Computed values

| crystal | space group | case | method | computed band gap [eV] |
|---|---|---|---|---|
| potassium calcium iodide (K$_2$CaI$_4$) | C2/m | - | HSE06 | 4.53 |
| RuNO$_2$F$_6$ | Cmmm | at p = 1.5 GPa | r2SCANh | 3.11 |